{"formula": "Ba8Ti3Nb4O24", "sg": "P3m1", "xc": "derived from a search for surface states (r2SCAN)", "remark": "a learned potential puts a cut that couldn't be used 0.31 J/m² lower", "semilocal Eg(surface)/Eg(bulk) [%]": 93}
{"formula": "monoclinic Sr2DyRuO6", "sg": "#12", "xc": "r2SCAN+rVV10", "remark": "4f moments left out", "net spin moment [μ_B/atom]": 0.00}
{"formula": "As4Te5Se", "sg": "Cm", "xc": "r2SCAN+rVV10", "atomic volume [Å³ per atom]": 27.6}
{"formula": "trigonal Ba24Pt3HfTi20O72", "sg": "#156", "xc": "r2SCAN meta-GGA", "ρ_calc [g/cm^3]": 6.37, "energy relative to competing phases [meV atom⁻¹]": 6, "energy of cohesion [eV/atom]": 6.30}
{"formula": "BeGa2SiN4", "sg": "I-4", "case": "(110) surface", "xc": "r2SCAN meta-GGA", "γ_surf [J m⁻²]": 3.36}
{"formula": "cubic Ni21Sb2P6", "sg": "#225", "xc": "r2SCAN meta-GGA", "theoretical electronic band gap [eV]": 0.00}
{"formula": "tetragonal Ca3Ti2O7 (001)", "sg": "#139", "case": "atoms: as cut", "xc": "r2SCAN+rVV10", "remark": "from the mean of two faces 2.6 eV apart", "semilocal ionization energy [eV]": 4.67, "electron affinity (semilocal DFT) [eV]": 2.37}
{"formula": "ZrTi2", "sg": "P6/mmm", "case": "(21-30) surface", "xc": "r2SCAN+rVV10", "γ_surf [J m⁻²]": 2.35}
{"formula": "L12 CoNi3", "sg": "Pm-3m", "case": "(111) surface", "xc": "r2SCAN meta-GGA", "F adsorption energy (r2SCAN) [eV]": -0.592}
{"formula": "orthorhombic Sc2SnSb", "sg": "#63", "xc": "r2SCAN+rVV10", "bulk modulus B0 [GPa]": 74}
{"formula": "bixbyite vanadium sesquioxide (111)", "xc": "r2SCAN meta-GGA", "remark": "may be polar", "γ_surf [J m⁻²]": 1.14}
{"formula": "LiSc2O3", "sg": "Cmmm", "case": "(001) surface", "xc": "r2SCAN+rVV10", "γ_surf [J m⁻²]": 1.33}
{"formula": "rhombohedral Y4C2Cl", "sg": "#166", "xc": "rev-vdW-DF2", "interlayer slip barrier per unit area [meV Å⁻²]": 7.55, "barrier height for layer gliding (at the higher-barrier gap where there are two) [meV Å⁻²]": 7.55}
{"formula": "monoclinic SrSn2Br6", "sg": "#12", "xc": "rev-vdW-DF2", "theoretical minimum vertical gap between the valence and conduction bands [eV]": 2.74}
{"formula": "monoclinic Hf4Co2In5", "sg": "#10", "xc": "r2SCAN meta-GGA", "shear modulus [GPa]": 65, "Young's modulus E [GPa]": 161}
{"formula": "monoclinic Mn2Zn5", "sg": "#15", "xc": "r2SCAN meta-GGA", "highest magnetic moment on any atom [μB]": 3.74, "spontaneous magnetization [T]": 0.00, "spin polarization ratio at the Fermi energy (absolute value) [%]": 0.00, "energy advantage of parallel spin alignment over the best alternative arrangement [meV per magnetic atom]": -33}
{"formula": "orthorhombic CdInSbTe", "sg": "#25", "case": "neutral Vac_Cd center", "xc": "r2SCAN+rVV10", "remark": "unsure", "total magnetic moment change ΔM upon vacancy formation [μB]": 0.00}
{"formula": "orthorhombic silver indium sulfide (011)", "xc": "r2SCAN meta-GGA", "γ_surf [J m⁻²]": 0.45}
{"formula": "tetragonal Sn24O44(CO4)", "sg": "#81", "case": "spin-unpolarized", "xc": "r2SCAN meta-GGA", "atomic volume [Å³ per atom]": 12.4}
{"formula": "hexagonal TbPt2Cu3 (20-21)", "sg": "#191", "xc": "r2SCAN meta-GGA", "γ_surf [J m⁻²]": 1.64}
{"formula": "tetragonal TiAuGa2 (111)", "sg": "#123", "xc": "r2SCAN meta-GGA", "vacuum work function [eV]": 4.43}
{"formula": "ZrTiIr", "sg": "Pnma", "case": "(001) surface", "xc": "r2SCAN meta-GGA", "γ_surf [J m⁻²]": 2.06}
{"formula": "SrAl2Ge2", "sg": "P-3m1", "xc": "r2SCAN meta-GGA", "enthalpy of formation [eV/atom]": -0.50}
{"formula": "hexagonal TiCrAs (11-22)", "sg": "#189", "xc": "r2SCAN meta-GGA", "γ_surf [J m⁻²]": 1.62}